Calculated properties

Task: estimate the r2SCAN result for Pt4CeP2 (Pnma).
Answer: unscreened Drude plasma frequency ħω_p 2.71 eV, lowest unscreened intraband plasma energy over electric-field directions 1.22 eV, solar absorptance at zero transmittance 47 %, VLT (10 nm film) 27 % and interband ε_2 averaged over 800–2500 nm 28